CaFeOTe (space group P21/m, No. 11), on the lattice of CaFeOSe by hybrid DFT (HSE06) => magnetic moment 0.00 μB per atom
CoNi2Pd (space group R3m, No. 160), +2.4% biaxial strain in the (0001) plane, other dimensions held by DFT (LDA) => magnetic moment 0.85 μB per atom